## orthorhombic In₂AgSbTe₂ (space group Cmc2₁, no. 36), Ag monovacancy (VAg)
r2SCAN+rVV10 with HSE06 band edges results
transition level above valence band (0/-1): 0.07 eV
transition level below conduction band (0/-1): 0.40 eV